Calculated properties

Stillinger-Weber (force field) predicts that Cd2Hg3ZnS6 [Cm] (at 8 GPa) has an atomic volume of 21.8 Å³/atom.